Computed values

Formula	Space group	Method	per-atom electron population of the occupied Ni(3d) states	Centroid of the occupied Ni 3d PDOS (EF = 0) [eV]	per-atom electron population of the occupied Pd(4d) states	Centroid of the occupied Pd 4d PDOS (EF = 0) [eV]	per-atom electron population of the occupied Pt(5d) states	Centroid of the occupied Pt 5d PDOS (EF = 0) [eV]
tetragonal NiPd₉Pt₂	No. 123	DFT (r2SCAN)	8.6	-2.05	9.3	-2.75	9.0	-2.94